Calculated properties

According to r2SCAN, orthorhombic DyNiIn2 [Cmcm] has a plasma frequency of 3.63 eV, a r.m.s. Fermi speed of 5.03 ×10⁵ m/s, a figure of merit ρ0λ of 20.1 ×10⁻¹⁶ Ω m², an ωp,min of 2.89 eV, a largest principal plasma frequency of 4.36 eV and an electrical resistivity times electron mean free path (ρ·λ) for transport along the best axis of 14.1 ×10⁻¹⁶ Ω m².

At the r2SCAN level, orthorhombic Y2Rh5Zn5 [Pmmm] shows a plasma frequency of 4.19 eV, a r.m.s. Fermi speed of 4.54 ×10⁵ m/s, a figure of merit ρ0λ of 14.6 ×10⁻¹⁶ Ω m², an ωp,min of 2.73 eV, a largest principal plasma frequency of 5.88 eV and an electrical resistivity times electron mean free path (ρ·λ) for transport along the best axis of 8.16 ×10⁻¹⁶ Ω m².